Relaxed structures from a DFT study of interstitial O near the interface of amorphous HfO2 on amorphous Al2O3

They can include metastable forms and reference structures, such as a clean host or a free molecule. Learned potentials proposed many of the starting structures, and made any amorphous part.

A periodic cell (Al52Hf40O159, charge -1, net moment 1 μB), relaxed in r2SCAN:
251
Lattice="11 0 0 0 11 0 0 0 23.3476" pbc="T T T"
O 6.661 2.667 -0.001
Al 3.326 7.176 0.019
O 0.796 4.524 0.151
Hf 0.085 6.551 0.256
Hf 1.229 9.524 0.336
Hf 4.719 2.276 0.43
O 2.451 0.188 0.527
O 9.717 3.062 0.521
O 3.753 5.476 0.549
O 7.073 7.284 0.682
Hf 8.224 1.815 0.824
Hf 4.536 9.981 0.997
Hf 8.076 8.943 1.113
O 1.763 7.626 1.174
O 10.033 8.189 1.163
O 4.444 7.842 1.322
O 7.586 5.028 1.54
O 8.626 10.954 1.502
O 1.021 1.936 1.683
Hf 5.457 5.81 1.749
O 6.328 9.832 1.844
O 5.126 3.755 1.938
O 4.439 1.146 2.021
O 10.268 5.647 2.027
Hf 0.116 3.769 2.15
O 0.859 9.879 2.334
O 7.123 1.762 2.644
O 3.425 9.927 2.656
Hf 2.372 0.729 2.761
O 1.692 4.385 3.053
Hf 2.944 7.961 3.066
Hf 10.701 8.318 3.137
O 8.461 9.023 3.188
Hf 8.469 5.258 3.296
O 3.957 6.261 3.312
Hf 7.403 10.884 3.396
O 9.578 3.469 3.517
O 6.631 6.441 3.475
Hf 5.316 2.63 3.645
O 1.22 7.164 3.699
O 3.501 1.827 4.137
O 9.448 6.948 4.177
O 7.115 3.965 4.321
O 1.279 0.855 4.443
O 8.989 0.543 4.497
O 4.529 4.205 4.615
Hf 2.641 5.155 4.597
Hf 7.482 7.908 4.73
O 6.387 9.739 4.76
Hf 8.412 2.504 5.028
O 3.239 8.508 4.953
O 10.802 9.14 4.97
O 6.466 1.548 5.143
Hf 10.789 0.091 5.478
O 1.924 3.512 5.572
Hf 5.737 5.538 5.62
O 7.762 6.041 5.758
O 5.768 7.565 5.853
O 1.351 6.045 6.049
Hf 4.654 9.266 6.025
O 4.186 0.247 6.068
Hf 2.645 1.625 6.099
O 10.073 5.075 6.115
Hf 10.545 7.17 6.081
O 10.303 2.075 6.171
O 8.606 8.585 6.217
O 3.835 5.84 6.477
O 1.428 0.01 6.827
O 8.114 3.164 6.887
O 4.343 2.801 6.985
Hf 0.652 4.129 7.009
Hf 5.661 1.23 7.173
O 0.932 8.194 7.32
O 9.91 10.612 7.397
O 7.737 0.813 7.497
O 6.287 4.99 7.508
Hf 8.434 5.096 7.476
Hf 7.929 9.823 7.56
Hf 2.573 6.933 7.66
O 5.888 10.109 7.68
O 1.598 2.423 7.827
O 3.705 8.684 7.838
O 9.613 6.904 7.853
Hf 9.436 1.787 8.066
O 10.073 3.8 8.406
O 1.5 5.334 8.416
Hf 0.651 9.926 8.357
O 3.855 0.789 8.643
Hf 4.876 4.029 8.603
O 5.998 2.349 8.907
O 4.113 5.9 9.299
O 8.387 9.219 9.346
O 10.987 0.809 9.362
Hf 4.273 9.935 9.408
O 8.373 5.471 9.528
Hf 2.2 1.659 9.606
O 3.185 3.513 9.675
O 2.117 10.346 9.731
Hf 9.436 7.316 9.856
O 10.993 8.674 9.915
O 8.857 2.172 9.974
O 2.242 7.302 9.962
O 5.776 8.451 10.004
Hf 2.18 5.221 10.311
O 5.856 10.944 10.39
O 0.796 3.744 10.526
Hf 9.584 4.036 10.504
O 5.608 3.973 10.757
Hf 5.593 1.885 10.865
Hf 4.505 7.155 10.87
O 10.543 6.025 10.983
Hf 7.236 9.589 11.045
O 3.708 1.486 11.23
O 3.626 8.988 11.219
Hf 10.175 0.833 11.284
Hf 1.51 8.897 11.359
O 8.38 7.86 11.481
O 1.279 1.417 11.58
O 8.234 0.258 11.74
O 8.229 4.389 12.008
Al 6.514 4.764 11.992
O 3.232 5.925 12.037
O 6.137 6.497 11.983
O 10.166 2.687 12.102
O 10.954 10.106 12.105
Al 0.876 3.145 12.205
Al 2.735 1.186 12.718
O 6.448 2.02 12.696
Al 10.747 6.25 12.754
O 1.107 7.449 12.798
O 0.647 4.747 13.042
Al 7.471 7.32 12.955
O 6.83 9.101 12.971
O 2.091 10.438 13.228
Al 8.084 1.272 13.322
O 2.249 2.892 13.342
O 9.058 6.277 13.507
O 4.251 0.587 13.603
Al 2.758 6.633 13.635
O 9.793 0.723 13.664
O 6.534 4.588 13.782
Al 8.333 4.507 13.943
O 3.605 8.204 13.922
Al 0.293 10.665 13.884
Al 5.617 1.479 14.197
Al 3.559 10.005 14.248
O 8.579 2.77 14.268
O 7.004 0.387 14.534
Al 1.498 4.108 14.642
O 4.321 5.893 14.647
O 6.786 7.354 14.694
Al 6.801 9.586 14.687
O 0.839 1.21 14.865
Al 10.189 2.111 14.875
O 1.825 5.884 15
Al 5.367 4.568 15.064
Al 4.786 7.572 15.243
O 10.694 9.687 15.233
O 10.802 3.799 15.287
O 5.211 2.756 15.362
O 5.135 9.504 15.365
O 3.063 10.88 15.75
O 8.377 5.135 15.753
O 8.132 9.144 15.785
Al 8.183 7.197 15.873
Al 2.155 1.401 16.03
O 2.389 3.246 15.96
O 9.95 7.04 16.082
O 9.646 1.254 16.328
Al 10.186 5.136 16.392
Al 9.183 10.483 16.406
O 3.387 7.805 16.546
Al 10.825 8.503 16.525
Al 2.057 6.414 16.726
O 5.835 4.698 16.83
O 5.316 7.144 16.9
Al 4.239 10.278 16.987
Al 5.476 2.656 17.208
O 0.629 5.498 17.326
O 1.251 7.95 17.303
O 5.227 0.865 17.444
Al 7.654 4.755 17.434
O 7.25 2.891 17.484
O 7.92 0.144 17.606
Al 8.583 1.786 17.587
O 7.664 6.839 17.581
O 2.433 1.607 17.735
O 3.125 5.35 17.694
O 10.19 9.75 17.687
Al 2.559 3.48 17.764
O 9.521 4.325 17.911
Al 4.81 5.713 17.898
O 5.516 9.5 18.073
Al 6.239 7.92 18.247
O 2.892 10.133 18.199
O 4.303 3.293 18.437
Al 6.421 10.948 18.42
Al 2.111 8.67 18.655
O 1.207 3.637 18.948
Al 0.166 5.13 19.048
O 9.177 2.013 19.204
Al 2.654 0.579 19.251
O 7.685 5.03 19.266
O 5.471 6.628 19.295
Al 10.685 10.419 19.255
Al 8.166 6.739 19.473
O 7.505 8.476 19.464
O 0.822 0.709 19.578
O 9.88 6.762 19.602
Al 8.869 3.762 19.663
O 0.702 9.054 19.712
O 1.227 6.301 19.928
O 3.109 7.954 19.911
O 6.662 0.54 20.084
Al 1.035 2.401 20.208
O 2.781 2.052 20.288
Al 4.071 3.284 20.314
O 9.394 10.694 20.402
O 5.491 4.37 20.467
Al 0.131 7.588 20.493
O 3.789 10.678 20.525
Al 8.28 1.241 20.586
O 10.344 4.204 20.554
Al 2.771 6.335 20.777
O 7.941 3.013 21.015
O 3.034 4.567 21.109
Al 5.743 6.012 21.059
Al 4.004 8.923 21.121
Al 7.244 8.638 21.21
Al 5.267 0.351 21.28
O 7.382 6.849 21.29
O 5.059 2.22 21.472
O 5.696 9.385 21.495
Al 6.418 3.477 21.72
O 4.353 6.985 21.729
O 0.52 2.429 21.932
Al 9.557 10.55 22.147
O 0.108 8.128 22.194
O 8.48 0.921 22.35
Al 10.405 3.872 22.371
O 1.961 6.376 22.412
O 8.389 9.239 22.437
O 6.304 5.077 22.631
O 9.491 5.552 22.72
O 3.146 8.986 22.769
Al 2.549 4.583 22.88
O 0.088 10.941 22.879
O 5.198 0.363 23.056
Al 7.789 5.848 23.218
Al 1.399 1.587 23.286
O 2.854 2.827 23.253

A periodic cell (Al52Hf40O159), relaxed in r2SCAN:
251
Lattice="11 0 0 0 11 0 0 0 23.3476" pbc="T T T"
Al 3.306 7.19 0.043
O 0.773 4.529 0.16
Hf 0.048 6.561 0.264
Hf 1.209 9.535 0.337
Hf 4.726 2.307 0.445
O 2.431 0.195 0.527
O 9.688 3.069 0.521
O 3.754 5.488 0.561
O 7.008 7.273 0.64
Hf 8.198 1.815 0.789
Hf 4.505 10.014 1.003
Hf 8.025 8.938 1.09
O 1.729 7.638 1.181
O 9.98 8.18 1.159
O 4.407 7.863 1.354
O 7.517 5.036 1.518
O 8.595 10.95 1.454
O 1.008 1.953 1.678
Hf 5.406 5.857 1.82
O 6.298 9.843 1.836
O 5.111 3.771 1.94
O 4.421 1.154 2.009
O 10.219 5.636 2.014
Hf 0.096 3.775 2.162
O 0.819 9.902 2.321
O 7.086 1.764 2.597
O 3.39 9.949 2.666
Hf 2.357 0.756 2.765
O 1.668 4.416 3.058
Hf 2.894 7.992 3.09
Hf 10.647 8.37 3.135
O 8.432 9.041 3.173
Hf 8.445 5.27 3.268
O 3.92 6.29 3.332
Hf 7.39 10.901 3.388
O 9.562 3.487 3.523
O 6.616 6.459 3.484
Hf 5.315 2.645 3.65
O 1.158 7.215 3.711
O 3.496 1.849 4.133
O 9.416 6.961 4.167
O 7.109 3.977 4.315
O 1.272 0.872 4.447
O 8.985 0.572 4.477
O 4.532 4.227 4.612
Hf 2.636 5.15 4.612
Hf 7.472 7.926 4.738
O 6.371 9.757 4.749
Hf 8.41 2.527 5.04
O 3.214 8.525 4.974
O 10.764 9.171 4.975
O 6.471 1.56 5.13
Hf 10.777 0.117 5.484
O 1.914 3.514 5.575
Hf 5.734 5.55 5.646
O 7.751 6.06 5.775
O 5.751 7.577 5.849
O 1.352 6.053 6.048
Hf 4.647 9.282 6.027
O 4.188 0.265 6.066
Hf 2.642 1.635 6.102
O 10.072 5.088 6.119
Hf 10.55 7.179 6.064
O 10.298 2.093 6.181
O 8.588 8.605 6.223
O 3.831 5.84 6.493
O 1.429 0.024 6.827
O 8.11 3.184 6.899
O 4.347 2.816 6.986
Hf 0.648 4.139 7.018
Hf 5.661 1.243 7.173
O 0.933 8.209 7.309
O 9.912 10.63 7.406
O 7.737 0.829 7.491
O 6.288 5.007 7.53
Hf 8.437 5.118 7.483
Hf 7.931 9.84 7.572
Hf 2.569 6.949 7.661
O 5.887 10.121 7.684
O 1.608 2.435 7.834
O 9.621 6.923 7.848
O 3.709 8.694 7.846
Hf 9.431 1.805 8.077
O 10.077 3.812 8.418
O 1.499 5.348 8.419
Hf 0.657 9.937 8.354
O 3.867 0.795 8.648
Hf 4.873 4.04 8.607
O 6.001 2.364 8.909
O 4.117 5.907 9.305
O -0.001 0.825 9.366
O 8.402 9.241 9.359
Hf 4.287 9.939 9.415
O 8.387 5.488 9.538
Hf 2.213 1.661 9.608
O 3.184 3.519 9.687
O 2.128 10.348 9.74
Hf 9.451 7.332 9.852
O 0.006 8.686 9.912
O 8.86 2.188 9.988
O 2.245 7.315 9.96
O 5.794 8.456 10.014
Hf 2.188 5.235 10.31
O 5.87 10.952 10.4
Hf 9.585 4.055 10.518
O 0.787 3.785 10.554
O 5.615 3.987 10.775
Hf 5.604 1.899 10.859
Hf 4.527 7.151 10.871
O 10.544 6.051 11.007
Hf 7.253 9.603 11.05
O 3.723 1.491 11.234
O 3.646 8.981 11.234
Hf 10.196 0.843 11.284
Hf 1.53 8.896 11.352
O 8.387 7.869 11.475
O 1.289 1.443 11.587
O 8.254 0.268 11.753
O 8.236 4.425 12.042
Al 6.504 4.754 12.042
O 3.232 5.943 12.04
O 6.141 6.497 12.016
O 10.167 2.696 12.114
O 10.979 10.113 12.099
Al 0.876 3.171 12.223
Al 2.747 1.206 12.72
O 6.477 2.058 12.685
Al 10.758 6.274 12.771
O 1.129 7.458 12.834
Al 7.503 7.321 12.944
O 6.851 9.097 12.99
O 0.645 4.768 13.093
O 2.127 10.443 13.215
Al 8.122 1.311 13.314
O 2.259 2.913 13.351
O 9.071 6.327 13.544
O 4.265 0.625 13.622
Al 2.755 6.629 13.648
O 9.819 0.721 13.674
O 6.546 4.573 13.839
Al 0.327 10.661 13.869
Al 8.348 4.515 13.959
O 3.61 8.196 13.968
Al 5.637 1.529 14.177
Al 3.59 10.015 14.238
O 8.622 2.785 14.286
O 7.028 0.451 14.532
O 4.359 5.891 14.607
Al 1.529 4.103 14.663
O 6.795 7.287 14.687
Al 6.841 9.682 14.666
O 0.875 1.2 14.859
Al 10.225 2.104 14.886
Al 4.965 7.549 15.038
Al 5.381 4.59 15.142
O 1.91 5.861 15.065
O 10.76 9.656 15.216
O 10.847 3.782 15.334
O 5.181 9.5 15.315
O 5.231 2.766 15.387
O 8.177 9.137 15.697
O 8.425 5.14 15.755
Al 8.236 7.204 15.832
O 3.08 10.847 15.754
Al 2.181 1.376 16.031
O 2.421 3.223 15.976
O 9.997 7.031 16.13
O 9.687 1.211 16.321
Al 10.246 5.143 16.412
Al 9.259 10.43 16.367
Al 10.95 8.465 16.5
Al 2.203 6.322 16.81
O 5.076 7.21 16.807
O 3.676 7.715 16.803
O 5.842 4.725 16.923
Al 4.245 10.252 16.987
Al 5.53 2.554 17.182
O 1.444 7.937 17.205
O 5.279 0.799 17.425
Al 7.66 4.775 17.392
O 0.702 5.485 17.356
O 7.294 2.868 17.454
O 7.556 6.864 17.49
O 7.962 0.076 17.589
Al 8.602 1.724 17.565
O 2.446 1.578 17.744
O 10.249 9.686 17.653
Al 2.525 3.436 17.775
O 9.552 4.376 17.933
O 3.196 5.253 17.862
O 5.489 9.451 18.045
Al 6.139 7.846 18.192
O 2.895 10.114 18.201
O 4.346 3.209 18.433
Al 6.466 10.843 18.409
Al 4.884 5.092 18.451
Al 2.136 8.643 18.666
O 1.168 3.586 18.956
Al 0.152 5.101 19.056
O 9.221 1.994 19.169
O 7.653 5.051 19.217
Al 10.674 10.364 19.235
Al 2.627 0.54 19.26
O 5.435 6.627 19.27
Al 8.133 6.774 19.439
O 7.447 8.493 19.399
O 0.798 0.66 19.569
Al 8.852 3.759 19.608
O 9.846 6.778 19.572
O 0.698 9.003 19.677
O 1.19 6.266 19.964
O 3.084 7.94 19.952
O 6.658 0.494 20.059
Al 0.959 2.349 20.207
O 2.714 2.014 20.302
O 5.349 4.445 20.258
Al 3.959 3.229 20.375
O 9.374 10.648 20.372
Al 8.278 1.218 20.527
Al 0.098 7.569 20.493
O 3.767 10.673 20.528
O 10.292 4.188 20.56
Al 2.738 6.331 20.807
O 7.84 2.974 20.856
Al 5.733 6.072 21.035
O 3.002 4.553 21.149
Al 3.984 8.919 21.141
O 7.369 6.895 21.24
Al 7.233 8.678 21.158
Al 5.262 0.329 21.264
O 5.045 2.25 21.418
O 5.678 9.394 21.483
Al 6.387 3.462 21.623
O 4.342 6.984 21.746
O 0.497 2.427 21.938
Al 9.54 10.553 22.131
O 0.076 8.123 22.187
O 8.502 0.962 22.293
Al 10.392 3.879 22.38
O 6.327 5.042 22.447
O 1.948 6.382 22.438
O 8.349 9.264 22.422
O 9.458 5.552 22.716
O 3.135 8.993 22.783
Al 2.527 4.593 22.921
O 0.074 10.937 22.857
O 5.174 0.391 23.037
Al 7.746 5.826 23.203
Al 1.391 1.595 23.287
O 6.653 2.683 23.275
O 2.856 2.833 23.255

A periodic cell (Al52Hf40O159, charge -2), relaxed in r2SCAN:
251
Lattice="11 0 0 0 11 0 0 0 23.3476" pbc="T T T"
O 0.804 4.53 0.143
Hf 0.102 6.557 0.228
Hf 1.265 9.514 0.324
Hf 4.728 2.279 0.423
O 2.477 0.184 0.524
O 9.717 3.072 0.529
O 3.773 5.468 0.541
O 7.072 7.288 0.669
Hf 8.229 1.811 0.802
Hf 4.554 9.972 0.979
O 10.05 8.185 1.142
Hf 8.088 8.937 1.104
O 1.779 7.614 1.169
O 4.461 7.831 1.316
O 7.591 5.042 1.508
O 8.629 10.953 1.507
O 1.028 1.926 1.683
Hf 5.474 5.814 1.742
O 6.339 9.822 1.84
O 5.142 3.76 1.939
O 4.455 1.155 2.025
O 10.296 5.66 2.019
Hf 0.134 3.771 2.142
O 0.886 9.851 2.329
O 7.139 1.763 2.646
O 3.449 9.925 2.641
Hf 2.394 0.729 2.756
O 1.709 4.378 3.054
Hf 2.958 7.962 3.054
Hf 10.721 8.287 3.117
O 8.48 9.012 3.178
Hf 8.477 5.258 3.259
O 3.972 6.265 3.314
Hf 7.423 10.881 3.38
O 9.593 3.475 3.503
O 6.651 6.445 3.463
Hf 5.324 2.634 3.644
O 1.245 7.142 3.704
O 3.505 1.839 4.135
O 9.455 6.935 4.171
O 7.134 3.977 4.306
O 1.291 0.849 4.434
O 8.995 0.542 4.498
O 4.54 4.212 4.621
Hf 2.646 5.165 4.597
Hf 7.493 7.906 4.722
O 6.409 9.746 4.758
O 3.247 8.53 4.935
O 10.819 9.131 4.944
Hf 8.421 2.511 5.019
O 6.471 1.571 5.157
Hf 10.801 0.082 5.466
O 1.929 3.524 5.577
Hf 5.739 5.544 5.636
O 7.758 6.057 5.779
O 5.767 7.574 5.837
Hf 4.658 9.28 6.02
O 4.193 0.26 6.059
Hf 2.65 1.635 6.105
O 10.081 5.077 6.108
O 1.361 6.05 6.063
Hf 10.556 7.174 6.071
O 10.307 2.071 6.159
O 8.628 8.585 6.202
O 3.839 5.853 6.487
O 1.433 0.015 6.823
O 8.122 3.171 6.877
O 4.335 2.808 6.994
Hf 0.659 4.146 7.019
Hf 5.664 1.24 7.187
O 0.938 8.205 7.317
O 9.918 10.614 7.384
O 7.744 0.824 7.524
O 6.284 4.987 7.52
Hf 8.439 5.1 7.474
Hf 7.93 9.828 7.535
Hf 2.576 6.943 7.678
O 5.891 10.121 7.659
O 1.585 2.43 7.823
O 9.635 6.901 7.841
O 3.7 8.703 7.83
Hf 9.455 1.786 8.056
O 10.069 3.808 8.401
O 1.5 5.347 8.437
Hf 0.656 9.937 8.361
O 3.832 0.796 8.631
Hf 4.86 4.034 8.617
O 5.991 2.363 8.92
O 4.098 5.908 9.312
O 8.366 9.176 9.299
O 10.99 0.807 9.361
Hf 4.25 9.946 9.421
O 8.379 5.495 9.525
Hf 2.18 1.684 9.616
O 3.166 3.53 9.686
O 2.117 10.343 9.747
Hf 9.461 7.329 9.833
O 0.003 8.678 9.902
O 8.887 2.17 9.972
O 2.249 7.323 9.969
O 5.745 8.473 9.971
Hf 2.155 5.245 10.343
O 5.837 10.966 10.348
O 0.809 3.711 10.499
Hf 9.571 4.041 10.505
O 5.544 3.972 10.765
Hf 5.575 1.887 10.887
O 10.594 6.003 10.934
Hf 4.514 7.164 10.876
Hf 7.206 9.609 11.026
O 3.693 1.473 11.232
Hf 10.148 0.871 11.299
O 3.626 8.986 11.28
Hf 1.503 8.916 11.379
O 8.475 7.944 11.487
O 1.268 1.417 11.581
O 8.197 0.284 11.709
O 8.153 4.298 11.95
O 6.2 6.507 11.905
Al 6.474 4.76 11.982
O 10.184 2.738 12.124
O 3.256 5.989 12.086
O 10.93 10.12 12.076
Al 0.903 3.144 12.192
Al 2.72 1.179 12.73
O 6.392 2.003 12.723
Al 10.774 6.209 12.719
O 1.085 7.446 12.791
Al 7.57 7.298 12.863
O 6.687 9.155 12.869
O 0.767 4.767 12.99
O 2.059 10.442 13.215
Al 8.017 1.232 13.331
O 2.249 2.868 13.356
O 9.11 6.123 13.386
O 4.211 0.596 13.639
O 9.756 0.74 13.608
Al 2.69 6.636 13.695
O 6.487 4.64 13.767
Al 8.291 4.495 13.932
Al 0.239 10.661 13.866
Al 5.589 1.468 14.249
O 3.325 8.23 14.22
O 8.51 2.753 14.252
Al 3.488 10.034 14.293
O 6.962 0.322 14.528
O 7.104 7.506 14.525
Al 1.479 4.074 14.653
O 4.316 5.994 14.741
Al 6.784 9.445 14.672
O 0.789 1.198 14.836
Al 10.142 2.119 14.83
Al 5.371 4.638 15.108
O 1.802 5.829 15.062
O 10.74 3.827 15.213
O 10.609 9.676 15.167
O 5.21 2.808 15.369
O 5.059 9.494 15.375
Al 4.514 7.661 15.511
O 8.252 5.137 15.753
O 3.031 10.903 15.784
O 2.305 3.187 15.99
O 9.881 7.02 16.006
Al 8.091 7.204 15.961
O 8.017 9.206 15.986
Al 2.059 1.369 16.057
O 9.624 1.314 16.31
Al 10.061 5.102 16.385
Al 10.739 8.5 16.455
Al 9.081 10.564 16.5
O 5.802 7.269 16.661
Al 1.937 6.311 16.814
O 5.696 4.769 16.905
O 3.465 7.462 17.035
Al 4.299 10.379 16.998
Al 5.417 2.719 17.231
O 1.184 7.932 17.182
O 5.243 0.896 17.388
O 0.46 5.458 17.404
Al 7.536 4.776 17.512
Al 8.668 2.032 17.597
O 7.145 2.927 17.578
O 7.965 0.333 17.692
O 3.055 5.196 17.726
Al 4.632 6.098 17.677
O 7.862 6.765 17.71
O 10.175 9.765 17.654
O 2.315 1.536 17.765
Al 2.535 3.401 17.804
O 9.351 4.057 17.787
O 5.597 9.553 18.074
Al 6.402 7.98 18.189
O 2.97 10.097 18.184
Al 6.45 0.04 18.407
O 4.22 3.102 18.482
Al 2.25 8.55 18.471
O 1.171 3.583 18.991
Al 0.226 5.117 19.159
O 5.476 6.712 19.174
Al 10.712 10.349 19.23
Al 2.641 0.516 19.275
O 9.247 2.007 19.266
O 7.739 5.038 19.365
Al 8.263 6.742 19.517
O 7.605 8.494 19.472
O 0.826 0.631 19.64
O 0.793 9.007 19.587
Al 8.867 3.733 19.702
O 9.97 6.728 19.685
O 1.316 6.285 19.913
O 3.129 7.941 19.906
O 6.668 0.547 20.105
Al 1.021 2.323 20.225
O 2.758 1.994 20.338
Al 4.051 3.251 20.297
O 5.48 4.352 20.408
O 9.426 10.637 20.398
Al 0.253 7.611 20.465
O 3.809 10.66 20.529
Al 8.309 1.207 20.576
O 10.332 4.23 20.573
Al 2.846 6.316 20.768
Al 5.779 6.006 20.933
O 7.939 2.976 21.035
O 3.045 4.54 21.12
Al 4.034 8.909 21.087
Al 7.274 8.66 21.196
Al 5.277 0.349 21.281
O 7.396 6.87 21.287
O 5.047 2.222 21.487
O 5.719 9.383 21.502
Al 6.407 3.478 21.687
O 4.398 6.958 21.697
O 0.5 2.424 21.944
Al 9.602 10.527 22.137
O 0.176 8.164 22.172
O 8.524 0.9 22.347
Al 10.405 3.873 22.378
O 1.99 6.373 22.398
O 8.417 9.232 22.443
O 6.323 5.072 22.566
O 9.499 5.568 22.721
O 3.182 8.97 22.761
Al 2.562 4.574 22.874
O 0.119 10.944 22.894
O 5.222 0.365 23.06
Al 7.779 5.87 23.159
Al 1.401 1.573 23.282
O 6.667 2.669 23.34
O 2.852 2.822 23.27
Al 3.36 7.164 23.345
